According to a mean-field microkinetic model on rev-vdW-DF2 (worse than guessing on published processes), ruthenium thermal ALD on the Ru(10-15) surface by alternating Ru(TMM)(CO)3 and H2O pulses (doses: 10 Pa for 2 s then 100 Pa for 10 s, with 5 s purges, tmm: trimethylenemethane) (remark: this model missed its lab check; every site acts as a step edge in the model; the precursor already loosens a ligand as it lands; the model has no sink for the precursor's carbon, so any that stays limits growth; no growth of Ru, with solid C favoured; that may be false, as this functional puts deposition too far uphill) has a net per-cycle Ru growth at 100 °C of 0.00 atoms/nm².